{"compound": "CrMn2GeS6", "space_group": "R3, No. 146", "system": "neutral Cu at an interstitial site (Cu_i), vs. pure elements, 30 atoms/cell", "method": "HSE06", "remark": "doubtful: it includes the strain energy of another functional's geometry", "defect formation enthalpy ΔHf [eV]": -0.30}